Computed values

At the r²SCAN+rVV10 level, a two-dimensional (2D) nanosheet of monoclinic ordered Hf0.5Zr0.5Se2 (C2/m, No. 12) (2 layers) shows an electron affinity of 5.20 eV.
At the PBEsol level, a (110) film of AuIn (about 8 Å thick, with Ni for the outermost Au) shows a mean distance to the nearest neighbour of 2.754 Å, a height between the outermost atoms of 5.098 Å and a distance from a replaced site to the nearest atom of the rest of the film of 2.587 Å.
At the r²SCAN level, monoclinic InAl7P3As2Sb3 (Pm, No. 6) shows a density of 3.807 g/cm³, a mean distance to the nearest neighbour of 2.452 Å, a lattice constant a of 7.143 Å, a lattice constant b of 8.239 Å, a lattice constant c of 7.154 Å and a β of the conventional cell of 109.2 °.
At the PBEsol level, a (001) surface slab of aluminum nitride (about 10 Å thick, with In for the outermost Al) shows an ionization potential of 2.02 eV.